Computed values

Crystal & Symmetry & Method & Mean bond length between the Pd site and its 2 nearest neighbours [Å] \\
\hline
C$_{10}$H$_{8}$I$_{2}$N$_{2}$Pd & C2/c & r²SCAN+rVV10 & 2.071 \\